DFT results

formula  system  functional  result
SiH2Br2_ads → SiHBr2_ads + H_ads on silicon-terminated tetragonal WSi2(112)  -  rev-vdW-DF2  d_TS(Si-H), breaking bond 1.66 Å; magnitude of the imaginary vibrational wavenumber at the saddle point, slab kept rigid 165 cm⁻¹; transition-state net Bader charge of the adsorbate -0.28 e; ΔE_ZPE‡ for the forward reaction -0.06 eV
ZnF2(110) facet  ligand transfer F* + SiHCl(CH3)2 → Cl* + SiHF(CH3)2, which hands Cl to a top Zn atom (originally bonded to 5 F), surface area of 1.65 nm² per cell  r²SCAN+rVV10  chlorine-zinc distance in the transition-state geometry, for the bond that forms 2.31 Å; silicon-fluorine distance in the transition-state geometry, for the bond that forms 2.05 Å; silicon-chlorine distance in the transition-state geometry, for the bond that breaks 2.38 Å; lower bound on ν‡, the imaginary frequency at the saddle point 167 cm⁻¹